diffusion of B along the (112̄2)[11̄00] symmetric tilt GB in hcp Ru / RPBE (remark: the same calculation in r2SCAN missed its lab check) / segregation energy referenced to the solute's lowest-energy site in bulk Ru (negative values favor segregation): -1.41 eV